DFT results

compound  symmetry  system  theory  remark  result
alpha-gallium(III) nitride  -  Be–Ge complex (Be_Ga–Ge_Ga), charge 0, atom: N with 1 Ge at 1.86 Å, 1 Be at 1.93 Å and 2 Ga at 1.97 Å, 1.9 Å from the defect  r2SCAN ΔSCF  such values missed their lab check  N 1s binding energy shift with respect to the pristine bulk 0.14 eV; N 1s BE shift due to initial-state effects, relative to the perfect lattice 0.12 eV; screening contribution to the N 1s binding-energy shift with respect to the pristine crystal 0.02 eV
4H-silicon carbide  -  S–N complex (S_C–Nᵢ), 4H polytype, charge -1, on the C site with 4 Si at 1.88 to 1.90 Å, atom: N with 4 Si at 1.76 to 1.82 Å, part of the defect  HSE06 ΔSCF on r2SCAN geometries  such values missed their lab check  N 1s BE shift referenced to the nitrogen-on-carbon defect with charge +1 -5.03 eV
hydroxylated monoclinic ZrO₂(1̄11) surface (4.5 bridging OH/nm²)  -  N atom (in C4H11N2Zr; bonded to 2 C and Zr, and to Zr of the surface) of the adsorbed product of the step O-Zr(NMe2)3* → O-Zr(NMe2)(NMeCH2)* + HNMe2 (earlier: Zr(NMe2)4 binds at O-H and loses NMe2 as HNMe2), coverage 0.75 per nm²  HSE06 ΔSCF on r2SCAN+rVV10 geometries  not checked against measurements; the product may have lower forms  N 1s binding energy shift with respect to N bound to 2 C and one Zr in gas-phase TDMAZr -0.19 eV
HZO (HfZrO₄)  Pc  N–W complex (N_O–W_Hf), polar orthorhombic phase, Hf and Zr in alternate (001) planes, charge +3, on the O site with 2 Hf at 2.04 to 2.13 Å and 1 Zr at 2.17 Å, atom: N with 1 O at 1.47 Å, 1 W at 1.86 Å and 1 Zr at 2.31 Å, part of the defect  PBEsol ΔSCF on r2SCAN geometries  such values missed their lab check  N 1s BE shift referenced to the nitrogen-on-oxygen defect with charge -1 3.85 eV
α-cristobalite SiO2(101) with 4.9 F per nm²  -  N atom (bonded to 2 C and Zr; one of 3 alike) of intact adsorbed Zr(NMe2)4, coverage 0.61 per nm²  PBEsol ΔSCF on r2SCAN+rVV10 geometries  not checked against measurements; at best metastable, as a reacted form is lower  N 1s binding energy shift with respect to N bound to 2 C and one Zr in gas-phase TDMAZr 0.66 eV
surface-hydroxylated m-HfO₂(1̄11) (2.3 OH_t and 2.3 OH_br per nm²)  -  N atom (bonded to 2 C and Al, and to Hf of the surface; one of 2 alike) of intact adsorbed Al(NMe2)3, coverage 0.76 per nm²  PBEsol ΔSCF on r2SCAN+rVV10 geometries  not checked against measurements  binding-energy shift of the N 1s photoelectron peak relative to N attached to 2 C and one Al in gaseous tris(dimethylamino)alane -0.51 eV
clean (010) face of orthorhombic NiSi (Pnma, shortest axis b)  -  N atom (bonded to 2 C and Zr; one of 2 alike) of intact adsorbed Zr(NMe2)4, coverage 0.44 per nm²  r2SCAN ΔSCF on r2SCAN+rVV10 geometries  not checked against measurements; the thin slab distorts; the surface is metastable, as it has a lower form; partly dissociated, with a bond stretched by over 18%  N 1s BE shift (adsorbate-free surface WF added, ref. N bonded to 2 C and Zr in TDMAZ gas) -0.15 eV; initial-state part of the N 1s shift (relative to N bonded to 2 C and Zr in gaseous Zr(NMe2)4, after adding the adsorbate-free surface's work function) 1.71 eV; final-state (screening) part of the N 1s shift (relative to N bonded to 2 C and Zr in gaseous Zr(NMe2)4, after adding the adsorbate-free surface's work function) -1.86 eV
bare TiN(100) surface  -  N atom (in H3N2; bonded to 2 H and N, and to Ti of the surface) of the adsorbed product of the step N2H4 → NHNH2* + H* (N2H4 dissociates at a bond to H), coverage 0.86 per nm²  PBEsol ΔSCF on r2SCAN+rVV10 geometries  not checked against measurements; the program warned about the relaxation's electronic state; the product may have lower forms  N 1s CLS (reference: N bonded to 2 H and N in N₂H₄ gas, adsorbate-free surface WF added) -2.38 eV
a-Al₂O₃ between two TaN(001) contacts (4.8 extra O/nm²)  -  N atom (bonded to 4 Ta at 2.06 to 2.38 Å and 1 La at 2.48 Å; bonded to the added La; in the electrode's outer plane) at La on Ta's site (0.8 Å outside the electrode's outer plane) in a stack  r2SCAN ΔSCF  atoms' shifts narrowly missed their lab check; one small model of the interface; the stack has a lower, rebuilt form; includes a wider rearrangement of the stack; atoms move off their sites  defect-induced shift in the N 1s binding energy of the same atom -0.60 eV
clean Cu(111) surface  -  N atom (bonded to 3 C, and to Cu of the surface) of intact adsorbed (3-dimethylaminopropyl)dimethylindium, coverage 1.14 per nm²  r2SCAN ΔSCF on r2SCAN+rVV10 geometries  not checked against measurements; partly dissociated, with a bond stretched by over 18%; at best metastable, as a reacted form is lower  core-level N 1s binding-energy shift (relative to N bonded to 3 C and In in gaseous InMe2(dmp), after adding the adsorbate-free surface's work function) -1.08 eV; initial-state part of the N 1s shift (relative to N bonded to 3 C and In in gaseous InMe2(dmp), after adding the adsorbate-free surface's work function) 1.03 eV; final-state (screening) part of the N 1s shift (relative to N bonded to 3 C and In in gaseous InMe2(dmp), after adding the adsorbate-free surface's work function) -2.11 eV
a-HfO₂ between two TaN(001) contacts (4.8 extra O/nm²)  -  N atom (bonded to 5 Ta at 2.18 to 2.29 Å; 3.2 Å from the defect's centre; in the electrode's outer plane) at N on O's site (2.1 Å into the amorphous HfO2 from the electrode's outer plane) in a stack  PBEsol ΔSCF on r2SCAN geometries  atoms' shifts narrowly missed their lab check; one small model of the interface; the stack has a lower, rebuilt form; includes a wider rearrangement of the stack  defect-induced shift in the N 1s binding energy of the same atom 0.42 eV; N 1s ΔBE, initial-state part (with defect minus without, same atom) 0.35 eV; final-state component of the N 1s CLS vs. the same atom in the defect-free cell 0.07 eV
hydroxylated wurtzite ZnO(0001) surface with 5.6 OH per nm² in bridge sites  -  N atom (in C5H14NOSn; bonded to 2 C and Sn, and to Zn of the surface) of the adsorbed product of the step O-Sn(iPr)(NMe2)2* + H2O → O-Sn(iPr)(NMe2)(OH)* + HNMe2 (earlier: Sn(iPr)(NMe2)3 binds at O-H and loses NMe2 as HNMe2), coverage 0.92 per nm²  PBEsol ΔSCF on r2SCAN+rVV10 geometries  not checked against measurements; the slab has an unscreened polarization field; the product may have lower forms  core-level N 1s binding-energy shift (relative to N bonded to 2 C and Sn in gaseous Sn(iPr)(NMe2)3) -1.67 eV
Ru(0001)-(1×1)-H with H in all fcc hollows  -  N atom (bonded to H, C and Si; one of 2 alike) of intact adsorbed SiH2(NHtBu)2, coverage 0.63 per nm²  r2SCAN ΔSCF on r2SCAN+rVV10 geometries  not checked against measurements; at best metastable, as a reacted form is lower  core-level N 1s binding-energy shift (relative to N bonded to H, C and Si in gaseous SiH2(NHtBu)2, after adding the adsorbate-free surface's work function) -0.75 eV; initial-state part of the N 1s shift (relative to N bonded to H, C and Si in gaseous SiH2(NHtBu)2, after adding the adsorbate-free surface's work function) 1.27 eV; final-state (screening) part of the N 1s shift (relative to N bonded to H, C and Si in gaseous SiH2(NHtBu)2, after adding the adsorbate-free surface's work function) -2.02 eV
hydroxylated α-Al2O3(0001), with 15.3 bridging OH per nm²  -  N atom (in a molecule with no bond to the surface; bonded to H, C and N; donating an H bond to O) of intact adsorbed 1,2,4-triazole, coverage 0.73 per nm²  HSE06 ΔSCF on r2SCAN+rVV10 geometries  not checked against measurements  core-level N 1s binding-energy shift (relative to N bonded to H, C and N in gaseous triazole) -2.18 eV
NH₂/NH-terminated β-Si₃N₄(0001) with 6.0 NH₂ nm⁻² and 6.0 NH nm⁻²  -  N atom (in a molecule with no bond to the surface; bonded to C and Mo; one of 2 alike) of intact adsorbed Mo(NtBu)2(NMe2)2, coverage 0.67 per nm²  r2SCAN ΔSCF on r2SCAN+rVV10 geometries  not checked against measurements  core-level N 1s binding-energy shift (relative to N bonded to C and Mo in gaseous Mo(NtBu)2(NMe2)2) -0.56 eV; initial-state part of the N 1s shift (relative to N bonded to C and Mo in gaseous Mo(NtBu)2(NMe2)2) 0.14 eV; final-state (screening) part of the N 1s shift (relative to N bonded to C and Mo in gaseous Mo(NtBu)2(NMe2)2) -0.70 eV
SiO₂ on the polar planes of GaN  -  N atom (bonded to 4 Ga at 1.86 to 1.95 Å; 1.9 Å from the defect's centre; 1.6 Å into the GaN from the interface at the Ga face (0001) of GaN) at a Ga dangling bond (backed by three N) (charge +1; 1.1 Å into the GaN from the interface at the Ga face (0001) of GaN) in a stack  PBEsol ΔSCF on HSE06 geometries  atoms' shifts narrowly missed their lab check; one small model of the interface  N 1s core-level shift relative to the mean binding energy inside defect-free GaN 0.47 eV; initial-state component of the N 1s binding-energy shift, referenced to the average peak position inside the pristine GaN 0.33 eV; final-state shift ΔE_fin(N 1s) relative to the defect-free GaN interior mean 0.14 eV